When Ag3Tl7 (P63mc, no. 186) is calculated with PBEsol, Reuss's bound at 300 K, the PBEsol Reuss bulk modulus K_R at room temperature is 37.3 GPa.
We ran r²SCAN+rVV10 on β-brass (CuZn) (Pm-3m, no. 221) and found that its net magnetic moment μ is 0.0 Bohr magnetons per atom.
When Pt2Si (I4/mmm, no. 139) is calculated with anisotropic Eliashberg theory in r²SCAN, the anisotropic Eliashberg T_c (r2SCAN) is 0.3 K.
We ran a learned potential, quasi-harmonic to first order, on a structure that the potential relaxed and DFT didn't on BaMg2Sb2 (P-3m1) and found that its linear thermal expansion coefficient α_c at room temperature calculated with a machine learning interatomic potential is 13.5 ppm/K.
When NbP4 (C2/c, no. 15) is calculated with DFT-PBEsol, the direction-averaged CLTE (PBEsol, full QHA, T = 300 K) is 5.3 ppm/K and the fraction of the positive thermal expansion canceled by negative-Grüneisen modes at room temperature (PBEsol) is 3 %.
When Li3Sc(BO3)2 (P21/c, no. 14) is calculated with DFT (r2SCAN), the static relative permittivity is 10.
When NbOBr2 (C2, no. 5) (gap: HSE06, wavelength: 589, thickness: 500) is calculated with DFT (r2SCAN), the calculated Kane energy at the minimum direct band gap is 0.00 eV.
When VW2B4 (Immm, no. 71) is calculated with DFT (r2SCAN), the ρ_calc is 11.81 g/cm³, the E_compound − E_competing phases is 25 meV per atom, the cohesive energy per atom is 7.01 eV per atom and the total DOS at the Fermi energy is 0.36 per eV per atom.
We ran hybrid DFT (HSE06) on BaSrTh2O6 (Pmc21, no. 26) and found that its calculated smallest valence-to-conduction band separation at the same k-point is 5.54 eV.
When CsCuCd3Te4 (Cm, no. 8) is calculated with r²SCAN+rVV10, the ρ_calc is 5.67 g/cm³ and the cohesive energy per atom is 2.64 eV per atom.
When SbAsO4 (Pnma, no. 62) is calculated with HSE06, of the electrons alone, at long wavelengths, the Δn is 0.220 and the refractive index n is 1.807.
When Li3LaBi2 (P-3m1) is calculated with DFT (r2SCAN), the calculated smallest valence-to-conduction band separation at the same k-point is 1.02 eV.
We ran anisotropic Eliashberg theory in r²SCAN on L12 Pt3Pb (Pm-3m) and found that its anisotropic Eliashberg T_c (r2SCAN) is 0.0 K.
We ran DFT (r2SCAN) on Ag2SrGeS4 (I222, no. 23) and found that its ρ_calc is 4.63 g/cm³, its E_compound − E_competing phases is -26 meV per atom and its cohesive energy per atom is 3.79 eV per atom. As measured, Ag2SrGeS4 (tetragonal, I-42m) has a density of 4.688 g/cm³ (calculated from X-ray cell).
We ran DFT (r2SCAN) on InN and found that its ρ_calc is 6.86 g/cm³ and its cohesive energy per atom is 3.69 eV per atom. When it is measured, the density is 6.78 g/cm³ (wurtzite) and the cohesive energy is 175 kcal/mol (wurtzite).
We ran r²SCAN+rVV10, averaged at 300 K on SrThN2 (R-3m) and found that its direction-averaged hole mass is 0.88 mₑ.
We ran DFT-PBEsol on Li2AgPb (F-43m, no. 216) and found that its logarithmically averaged phonon energy ħω_log is 8.8 meV, its clean-limit London penetration depth is 37 nm, its clean-limit coherence length is 3365 nm and its electron–phonon coupling constant times mean square phonon energy is 138 meV².
When Li7Pb2 (P-3m1, no. 164) is calculated with DFT (r2SCAN), the net magnetic moment μ is 0.0 Bohr magnetons per atom.
We ran r²SCAN+rVV10 on K3AuSO4 (P-43m, no. 215) and found that its E_f is -1.5 eV per atom.
We ran DFT (r2SCAN) on Ba5TlGe2 (I4/mcm, no. 140) and found that its net magnetic moment μ is 0.1 Bohr magnetons per atom.
We ran r²SCAN+rVV10 on InAlS2 (C2/c, no. 15) and found that its net magnetic moment μ is 0.0 Bohr magnetons per atom.
When CuGaGe2P4 (Pmm2, no. 25) is calculated with hybrid DFT (HSE06), the calculated energy gap is 0.0 eV.
We ran hybrid DFT (HSE06) on Cs2AlBrF4 (P4/mmm) and found that its calculated energy gap is 5.6 eV.
We ran DFT (LDA) on TaWB2 (Amm2, no. 38) and found that its net magnetic moment μ is 0.0 Bohr magnetons per atom.